Calculations on Cu2Sn (space group P63/mmc) with r²SCAN yield a magnetic moment of 0.00 μB/atom.